lanthanum vanadium antimonide La₂V₅Sb₃ in P4mm / r2SCAN+rVV10 / volumetric mass density: 6.66 g/cm³ / ΔE vs. competing phases: 364 meV per atom / cohesive energy Ec: 4.52 eV atom⁻¹ / DOS at the Fermi level: 0.56 per eV per atom
Ni2Pd3 in I4/mmm / DFT-r2SCAN / bulk modulus B: 188 GPa
ThFe4Ni8 in I4/mmm, double counting: fixed, kelvin: 600 / r2SCAN+DMFT at 600 K with a fixed double counting, paramagnetic / PM-state E_gap (DMFT): 0.0 eV / max. long-lived local moment mz (DMFT, PM phase): 2.18 μB / maximum instantaneous local moment along a single axis (DMFT): 2.55 μB
lanthanum cobalt indium oxide LaCoInO₅ in R-3 / r2SCAN+U / V/N: 12.0 Å^3/atom